DFT results

Task: estimate the r²SCAN+rVV10 result for Ba<sub>8</sub>Bi<sub>4</sub>O<sub>3</sub> (space group I4/mmm).
Answer: enthalpy of formation -1.79 eV atom⁻¹

Task: estimate the r²SCAN result for Zr<sub>5</sub>AlSn<sub>2</sub> (space group I4/mcm).
Answer: enthalpy of formation -0.59 eV atom⁻¹

Task: estimate the r²SCAN result for Ce2UN4 (space group Pbam).
Answer: DOS at the Fermi level 0.83 per eV per atom

Q: What does r²SCAN give for In<sub>4</sub>GeSe<sub>4</sub> (space group Pa-3)?
A: The r²SCAN bandgap excluding SOC is 1.19 eV.